| Crystal | Symmetry | System | Theory | Remark | Result |
|---|---|---|---|---|---|
| Au3IrSr6 | P21/c | recoil-free γ-ray resonance absorption by iridium-193 | DFT-r2SCAN | - | Mössbauer quadrupole splitting of iridium 0.41 mm/s; EFG V_zz (Ir) 2.41 ×10²¹ V/m²; η of the EFG at Ir 0.80 |
| CsP2S7V | C2 | - | DFT-r2SCAN | - | Cs a-axis RMS displacement at 298 K 0.168 Å; u_rms(Cs) along b at 298 K 0.277 Å; Cs c-axis RMS displacement at 298 K 0.164 Å; V a-axis RMS displacement at 298 K 0.108 Å; u_rms(V) along b at 298 K 0.116 Å; V c-axis RMS displacement at 298 K 0.154 Å |
| P6/mmm TaB2(0001) on I4mm Pb2ZrTiO6(100) [perovskite (110)] | - | - | r2SCAN+rVV10 with HSE06 band edges | this method failed a lab check: a barrier's change between two metals on one substrate | n-type Schottky barrier height 0.66 eV |
| AuMnZn4 | P6/mmm | - | r2SCAN + SOC | - | local orbital moment on Mn for spin quantisation along the c axis 0.012 μB; local orbital moment on Mn for spin quantisation along the a axis 0.007 μB |
| Sr2(NO3)(OH)3 | P-62m | interstitial Sr | r2SCAN with HSE06 band edges | further charges may be stable | zero-phonon line for hole capture in charge state +1 2.38 eV |
| EuZrSe3 | Pnma | - | r2SCAN+U | - | Weiss constant θ 2.4 K |
| N2TeU2 | I4/mmm | - | DFT-r2SCAN | - | formation energy from the elements -1.69 eV/atom |
| InO4RhZn | Imma | - | GW (G0W0@r2SCAN) | - | theoretical VBM–CBM gap 2.49 eV |
| Fe14GeW | Cmmm | - | r2SCAN + SOC | - | magnetocrystalline anisotropy K 0.21 MJ/m³; magnetocrystalline anisotropy energy 0.018 meV per magnetic atom; μ₀H_K 0.26 T; hardness parameter κ 0.25; theoretical maximum energy product 377 kJ/m³ |
| Bi2FeHf3Sc3 | P-62m | - | r2SCAN + SOC | - | magnetocrystalline anisotropy K -0.68 MJ/m³; magnetocrystalline anisotropy energy -0.87 meV per magnetic atom |
| Al2S3 | R-3c | - | DFT-r2SCAN | - | hole effective mass including the polaron correction 1.1 m_e |
| O6SnSr2Ti | C2/m | n-type conduction | HSE06 + SOC | - | maximum power factor per unit relaxation time (PF/τ) at 300 K 11 ×10¹⁰ W/(m K² s) |
| C16H14K2N6O5 | C2 | - | r2SCAN+rVV10 and r2SCAN | - | electron Fröhlich parameter α_e 5.63; hole Fröhlich parameter α_h 9.95 |
| Ga2LaPtZn | Imm2 | - | DFT-r2SCAN | - | EFG V_zz (Pt) 9.37 ×10²¹ V/m²; η of the EFG at Pt 0.22 |
| glassy 44.9Bi₂O₃-36.2SiO₂-18.8TiO₂ (mol%) | - | - | DFT-r2SCAN | a learned potential made the glass | static relative permittivity ε_r 24.655 |
| Ba2BiF8 | Imm2 | - | DFT-r2SCAN | - | electron occupation of the 2p subshell per fluorine atom 5.7; band center ε_2p − E_VBM of occupied F states -2.59 eV |